Task: estimate the DD-PBE0 on HSE06 geometries result for a vanadium interstitial defect in diamond cubic silicon (charge +2, spin 3/2, about Td symmetry, nucleus: Si with 4 Si at 2.35 to 2.36 Å, 6.09 Å from the atom with the most spin, mean of 24 alike) (remark: the isotropic part lacks core polarization).
Answer: ²⁹Si isotropic hyperfine coupling constant -0.77 MHz and anisotropic ²⁹Si hyperfine constant b (A∥ = a + 2b) -0.16 MHz

Task: estimate the PBEsol on HSE06 geometries result for the O–B complex (OC–BC) in 4H-silicon carbide (4H polytype, charge 0, spin 1/2, on the hexagonal site of C and the quasi-cubic site of C, about Cs symmetry, nucleus: Si with 3 C at 1.86 to 1.87 Å, with the most spin) (remark: the isotropic part lacks core polarization).
Answer: ²⁹Si isotropic hyperfine coupling constant -255 MHz and anisotropic ²⁹Si hyperfine constant b (A∥ = a + 2b) -52.9 MHz